DFT results

- BaPt4In6 intermetallic [P-6m2, #187], Al dopant on an In site (12-fold site), 1 out of 18: optB88-vdW N(E) within ~0.4 eV of E_F 0.359 states/eV per atom
- CaZrP2 [R3m]: PBEsol average volume per atom 21 Å³/atom
- indium gallium phosphide In2Ga3P5 [I-4m2, #119], (100) slab, thickness t = 7.9 Å: HSE06 computed min. direct gap 2.120 eV [measured: Ga0.6In0.4P (alloy, F-43m): optical gap = 1.85 eV (continuous film 3-3.5 nm thick on GaP(111), made by In ion implantation and annealing, optical absorption edge extrapolation)]
- Pd2Au6Al intermetallic [C2/m, #12], (110) slab, thickness t = 8.7 Å: HSE06 N(E) within ~0.2 eV of E_F 0.324 states/eV per atom
- TiGeTe4 [Cmc2_1, #36], two-dimensional crystal, 2L: rVV10 CBM depth below vacuum 4.4 eV
- La4Sb3Bi [I4/mmm, #139]: vdW-DF3-opt1 N(E) within ~0.4 eV of E_F 0.193 states/eV per atom
- MgH4O2I2 [C2/m, #12], S dopant on an I site, 1 out of 6: MACE-MPA-0 (machine-learned potential) substitution energy E_sub 1.0 eV
- LaZnAsN(11-20) slab [P6_3mc, #186], thickness t = 6.0 Å: r²SCAN mean nearest-neighbour distance 2.119 angstrom, separation of the film's two opposite outermost atomic planes 4.201 angstrom, minimum interatomic distance 1.870 angstrom
- tetragonal zircon BiVO4(100) slab [I4_1/amd, #141], thickness t = 3.7 Å: r2SCAN+D3(BJ)-ATM computed min. direct gap 3.684 eV
- InAl2B2As5 [R3m], (11-20) surface, 7.6 Å film: r²SCAN computed band-gap energy 1.1 eV
- Sc2AgGa2 intermetallic [C2/m, #12], (010) slab, thickness t = 8.5 Å: HSE06 E_vac − E_F 4.0 eV
- Hf2WSi2 [P4/mbm], (100) surface, 13.2 Å film: optPBE-vdW computed band-gap energy 0.0 eV